Simulation summary

At the HSE06+D3 level, ZnMg2SeS2 (Cmc2_1) shows a theoretical smallest direct gap of 4.00 eV, a theoretical band gap in the presence of spin-orbit coupling of 3.93 eV, a D_calc of 3.23 g/cc and a decomposition energy (negative if stable) of 95 meV atom⁻¹.
At the DFT-HSE06 level, brownmillerite dicalcium aluminate shows a theoretical smallest direct gap of 5.32 eV.